DFT results

[DFT (LDA)] BiSb3Te6, neutral Te monovacancy (site 6 of 6) in a sheet, cell size N_atoms = 20: electron affinity = 4.56 eV
[PBE+D3(BJ)] chalcopyrite silver gallium sulfide, (110) face, 10.0 Å thin film: electron affinity = 4.01 eV